First-principles data

According to r2SCAN+U, rhombohedral CoCr(BO3)2 (R-3) has an O-site Vzz of -9.88 ×10²¹ V/m², an electric field gradient asymmetry η at the oxygen nucleus of 0.27, a modulus of the oxygen nuclear quadrupole coupling e²Qq/h of 6.12 MHz and an O NQR frequency ν_NQR (highest line) of 1.81 MHz.

According to DFT-r2SCAN, monoclinic Ba3PdAu (C2/m) has a ⟨V_Bader⟩(Ba) of 32.3 Å³, a ⟨V_Bader⟩(Pd) of 40.6 Å³ and a ⟨V_Bader⟩(Au) of 43.7 Å³.

At the DFT-r2SCAN level, tetragonal Ta6VPd (I4/mmm) shows a compression modulus of 199 GPa.

At the r2SCAN+U level, orthorhombic Np2ClF6 (Immm) shows a saturation magnetization of 0.58 T and a degree of spin polarisation at the Fermi energy of 100 %.